[r²SCAN+rVV10] Pa2CCl in R-3m (remark: the magnetic order is undecided): largest atomic moment = 0.06 μB, magnetisation = 0.04 T, size of the spin polarisation at Fermi level = 9 %, lead of parallel spins over the best other order = 0.0 meV per magnetic atom
[r²SCAN+rVV10] TaN2H2 in R3m (remark: the magnetic order is undecided): largest atomic moment = 0.37 μB, magnetisation = 0.00 T, lead of parallel spins over the best other order = -1 meV per magnetic atom
[r2SCAN] HfTiIn5 in Cmmm: largest atomic moment = 0.78 μB, magnetisation = 0.00 T, size of the spin polarisation at Fermi level = 0.00 %, lead of parallel spins over the best other order = -5 meV per magnetic atom
[r2SCAN] TbFeB4 in Pbam (remark: 4f moments left out; the magnetic order is undecided): largest atomic moment = 1.64 μB, magnetisation = 0.30 T, size of the spin polarisation at Fermi level = 33 %, lead of parallel spins over the best other order = 1 meV per magnetic atom
[r2SCAN] NiRh3O8 in Fmmm (remark: the magnetic order is undecided): largest atomic moment = 1.03 μB, magnetisation = 0.18 T, size of the spin polarisation at Fermi level = 30 %, lead of parallel spins over the best other order = 4 meV per magnetic atom
[r2SCAN] Cu2Mn4TeSe6S in R-3m: largest atomic moment = 3.81 μB, magnetisation = 0.56 T, size of the spin polarisation at Fermi level = 93 %, lead of parallel spins over the best other order = 45 meV per magnetic atom
[r²SCAN0] Sr16AuZr7O30(O2) in P1 (remark: the magnetic order is undecided): largest atomic moment = 0.52 μB, magnetisation = 0.01 T
[r²SCAN+U] MnAu2TeO6 in C2: largest atomic moment = 2.71 μB, magnetisation = 0.00 T, lead of parallel spins over the best other order = -5 meV per magnetic atom